Calculated properties

DFT (r2SCAN) gives the (001) surface of CuMoO4-III (d_slab = 17.4 Å) (remark: not the ground state) an ionization energy of 6.83 eV.
HISS predicts that the (001) surface of cubic CaZrF6 (d_slab = 4.3 Å) has an ionization energy of 11.29 eV.
HISS predicts that the (010) surface of Mg3S2Se (space group Immm) (5.3 Å film) has an ionization energy of 6.08 eV.
DFT-PBEsol predicts that a (100) surface slab of Sr2In2O5 (ca. 14 Å thick, in the ordered crystal's own setting, outermost Sr sites occupied by Ca) has an ionization energy of 4.61 eV.
r2SCAN+D3(BJ)-ATM gives the (100) surface of Cs2IrClBr5 (space group I4mm, tetragonal) (d_slab = 7.4 Å) an ionization energy of 6.11 eV.
DFT-PBEsol predicts that the (100) surface of Na2ZnSiSe4 (space group I-4, tetragonal) (d_slab = 6.7 Å) has an ionization energy of 5.62 eV.
DFT-PBEsol predicts that the (110) surface of lautite (CuAsS) (d_slab = 5.3 Å) has an ionization energy of 5.31 eV.
r2SCAN+rVV10 gives the (10-10) surface of Ca2MgS3 (space group P-3m1, trigonal) (d_slab = 10.1 Å) an ionization energy of 5.27 eV.
hybrid DFT (HSE06) gives the (100) surface of Mg2V3O8 (space group C2/m, monoclinic) (d_slab = 9.8 Å) (remark: doubtful: the cell isn't fully relaxed) an ionization energy of 4.64 eV.
DFT (LDA) predicts that the (110) surface of HgZnTe2 (space group I-42d) (13.4 Å film) has an ionization energy of 5.15 eV.
DFT (LDA) predicts that a sheet of In2TeS (space group R3m) (1 layer) (remark: doubtful) has an ionization energy of 5.86 eV.
DFT (r2SCAN) predicts that the (100) surface of LaVO3 (space group Pnma) (8.2 Å film) (remark: not the ground state) has an ionization energy of 3.52 eV.
DFT-PBEsol predicts that the (100) surface of BiF3 (space group Cmcm) (9.5 Å film) has an ionization energy of 7.11 eV.
DFT (r2SCAN) gives the (11-20) surface of SnGe4S2Te3 (space group R3m) (8.1 Å film) an ionization energy of 4.97 eV.
HSEsol predicts that the (001) surface of CdZrF6 (space group Fm-3m, cubic) (d_slab = 8.4 Å) has an ionization energy of 11.51 eV.
hybrid DFT (HSE06) gives the (11-20) surface of ordered Mg0.25Hg0.5Zn0.25Te (space group R3m, rhombohedral) (d_slab = 6.8 Å) an ionization energy of 5.59 eV.